Simulation summary

Bi₂CsIn₅ (P3m1)
functional: DFT-PBEsol
remark: doubtful
density of states within about 0.2 eV of the Fermi level: 0.548 states/eV per atom

Cd₄HgSe₅ (R3m), pressure: 4 GPa
functional: PBEsol0+SOC
calculated band gap: 1.52 eV

N₂Ti₃Zr (Imma), pressure: 8 GPa
functional: DFT-HSE06
calculated band gap: 0.00 eV

SSe₃TaW (Pm), +1.5% (001) biaxial strain
functional: HSE06+D3(BJ)
calculated band gap: 0.00 eV

Cs₂S₂Te (Cmc2₁)
functional: DFT-PBEsol
remark: doubtful
mean electronic relative permittivity: 6.104
long-wavelength refractive index (mean over directions): 2.471

Ta2CN (P3m1)
functional: DFT-HSE06
volume: 13.4 Å³ per atom

Ag₂CdPt (P4mm)
functional: DFT-r2SCAN
resistivity times mean free path, ρλ (in the basal plane): 10.64 10⁻¹⁶ Ω m²
resistivity times mean free path, ρλ (along c): 11.46 10⁻¹⁶ Ω m²

Al (I4/mmm)
functional: DFT (LDA)
density of states within about 0.2 eV of the Fermi level: 0.426 states/eV per atom

Cd₃HgS₂Te₂ (P3m1), uniaxial strain ∥ [0001]: -1%
functional: DFT-HSE06
calculated band gap: 0.28 eV

AlGa₂K₃O₆ (C2/m)
functional: DFT-r2SCAN
mean electron mass: 0.37 electron masses

AgLaMgNa (F-43m), at the lattice parameters of CaMgLaAg
functional: DFT-PBEsol
calculated band gap: 0.00 eV

Al₃As₅Ga₂ (I-4m2)
functional: DFT-HSE06
calculated smallest direct gap: 2.084 eV